First-principles data

## HgZn3S3Se (P3m1)
MACE-MPA-0 (machine-learned potential) results
bulk elastic modulus: 59 GPa

## GaS (R-3m)
PBE+D3(BJ) results
bulk elastic modulus: 34 GPa
expt.: GaS (P63/mmc): bulk modulus = 37 GPa

## PdPtNi2 (Cmmm)
MACE-MPA-0 (machine-learned potential) results
bulk elastic modulus: 202 GPa

## MnFeCoNi (P3m1)
MACE-MPA-0 (machine-learned potential) results
bulk elastic modulus: 172 GPa

## face-centered cubic Ag
GGA-PBE results
bulk elastic modulus: 92 GPa
expt.: bulk modulus = 103 GPa (fcc, isothermal)

## HfZrTiN3 (P3m1)
SevenNet-0 (machine-learned potential) results
bulk elastic modulus: 270 GPa

## CuO (Fm-3m), in the unit cell of NiO
PET-OMat-S (machine-learned potential) results
bulk elastic modulus: 161 GPa

## face-centered cubic Au
GGA-PBE results
bulk elastic modulus: 141 GPa
expt.: bulk modulus = 173.2 GPa (fcc, 293 K)

## Cd8SSe4Te3 (P3m1)
PET-OMAD-S (machine-learned potential) results
bulk elastic modulus: 47 GPa

## 4H diamond (C) (P63/mmc)
CHGNet 0.3.0 (machine-learned potential) results
bulk elastic modulus: 341 GPa
expt.: C (diamond, Fd-3m): bulk modulus = 420 GPa (single crystal)

## ZrTiCr2Fe2 (Amm2)
PET-OMat-S (machine-learned potential) results
bulk elastic modulus: 146 GPa

## BaPbO2 (R-3m)
GGA-PBEsol results
bulk elastic modulus: 46 GPa

## ordered SnS0.5Se0.5 (R-3m)
PET-MAD-S 1.6 (machine-learned potential) results
bulk elastic modulus: 52 GPa

## SrLi2Si2 (I4/mmm)
GGA-PBE results
bulk elastic modulus: 37 GPa

## ordered Ga0.4Al0.6N (R3m)
SevenNet-l3i5 (machine-learned potential) results
bulk elastic modulus: 185 GPa

## B2Al2N3P (Pm)
GGA-PBEsol results
bulk elastic modulus: 203 GPa

## Y2In3N5 (R-3m)
PET-OMat-S+D3(BJ) (machine-learned potential) results
bulk elastic modulus: 165 GPa

## Co3PtSi4 (R3)
GGA-PBE results
bulk elastic modulus: 215 GPa

## BaSrPb2O6 (Cmmm)
GGA-PBE results
bulk elastic modulus: 102 GPa

## ordered Sc0.5Ga0.5N (P3m1)
GGA-PBEsol results
bulk elastic modulus: 160 GPa

## TaSi7C8 (R3m)
SevenNet-0 (machine-learned potential) results
bulk elastic modulus: 205 GPa

## HgZnSeTe (P3m1)
Stillinger-Weber (force field) results
bulk elastic modulus: 56 GPa

## BiAsTe2 (P3m1)
PBE+D3(BJ) results
bulk elastic modulus: 47 GPa

## SnPb5Ge6 (P-4m2)
PET-OMAD-S (machine-learned potential) results
bulk elastic modulus: 42 GPa

## NaTe2O6 (Fd-3m)
MACE-MPA-0 (machine-learned potential) results
bulk elastic modulus: 83 GPa

## Rh (Fd-3m)
GGA-PBE results
bulk elastic modulus: 198 GPa
expt.: Rh (Fm-3m): bulk modulus = 270.4 GPa (300 K)

## Pb2TiMnO6 (P4/mmm)
SevenNet-l3i5 (machine-learned potential) results
bulk elastic modulus: 155 GPa

## 2H-GaSb
PBE+D3 results
bulk elastic modulus: 49 GPa
expt.: GaSb (zincblende, F-43m): bulk modulus = 57 GPa

## ordered HgSe0.8Te0.2 (I-4m2)
DFT-LDA results
bulk elastic modulus: 55 GPa

## W3Re (P2/m)
GGA-PBEsol results
bulk elastic modulus: 339 GPa

## GaInAsSb (P3m1)
GGA-PBEsol results
bulk elastic modulus: 53 GPa

## InAgO (P4/mmm)
DFT-LDA results
bulk elastic modulus: 98 GPa